Computed values

Compound & Case & Method & Remark & Result \\
\hline
gas-phase dissociative electron attachment e⁻ + GeMe3(NH2) → GeMe2(NH2)⁻ + CH3 & - & PBE0-D3(BJ)//ωB97X-D3(BJ) & not checked against measurements & thermochemical threshold at 0 K 2.12 eV \\
the gas-phase reaction [V(CF3)4]2 → 2 V(CF3)4 & - & ωB97M(2)//PBE0-D3(BJ) & not checked against measurements; a ground state's spin is unsure & dissociation enthalpy at 298 K 38.9 kJ mol⁻¹ \\
bare Co(0001) & ordered monolayer of the phosphonic acid C2H7O3P (R-PO(OH)2 → RPO3H* + ½ H2, R = ethyl), 3.17 molecules per nm², 1 per cell & BEEF-vdW on rev-vdW-DF2 geometries & this kind of calculation missed its lab check; such changes were mostly too negative & work function shift ΔΦ on coating -1.36 eV \\
solid Sn(dmae)2 & molecular crystal, space group Aea2, 2 formula units per primitive cell & rev-vdW-DF2 & this method missed its lab check on differences between like compounds & ΔZPVE (solid → vapor) -2.1 kJ mol⁻¹ \\
bare TiN(100) & methoxo(methyl)bis(methylcyclopentadienyl)hafnium adsorbed, 1.16 nm² cell & transition-state theory on rev-vdW-DF2//r2SCAN+rVV10 & not checked against measurements & Arrhenius activation energy E$_{a}$,des for desorption of the intact molecule, T = 250 °C 0.97 eV; log10 of the molecular desorption rate constant in s⁻¹ at 150 °C 8.9; log10 of the molecular desorption rate constant in s⁻¹ at 250 °C 11.1; log10 of the molecular desorption rate constant in s⁻¹ at 350 °C 12.6 \\
amorphous TaN with one added Be atom & atom relaxed after insertion at the largest voids, unweighted mean over sites & RPBE on r2SCAN geometries & the same calculation in r2SCAN missed its lab check; a learned potential made the glass; single hops understate the barrier to diffusion & minimum single-hop barrier 1.23 eV; solution energy at the saddle point of the lowest-barrier hop, relative to bulk Be 0.98 eV \\
gas-phase dissociative electron attachment e⁻ + InH(NEtMe) → In(NEtMe)⁻ + H & - & B2GP-PLYP-D3(BJ)//ωB97X-D3(BJ) & not checked against measurements & thermochemical threshold at 0 K 0.85 eV \\
gaseous Ru(C6H6) & - & PBE0-D3(BJ)//ωB97X-V & the singlet is spin-contaminated, so the true gap may be twice this & singlet–triplet splitting E(S) − E(T) 33.7 kJ mol⁻¹ \\